1. amorphous multicomponent oxide with In, Ga and Zn cations in a mole ratio of 4:1:1, O atom (bonded to 3 In and 1 Zn at 2.07 to 2.25 Å), defect-free, quenched sample 2: LAK on r²SCAN geometries (remark: such values missed their lab check; a learned potential made the glass; the sign means little, as η is near 1) electric quadrupole coupling constant C_Q of the O-17 nucleus -2.27 MHz
2. amorphous multicomponent oxide with In, Ga and Zn cations in a mole ratio of 1:1:2, Zn atom (bonded to 4 O; 3.23 Å from the defect) at an O vacancy (charge 0; the missing O was bonded to 1 In, 1 Ga and 1 Zn; nearest metals Ga at 1.4 Å, In at 1.8 Å, Zn at 2.4 Å, Zn at 3.2 Å and Zn at 3.3 Å): r2SCAN (remark: such values missed their lab check; a learned potential made the glass; the sign means little, as η is near 1) ⁶⁷Zn quadrupole coupling C_Q (eQV_zz/h) 30.5 MHz, asymmetry parameter of the nuclear quadrupole interaction 0.97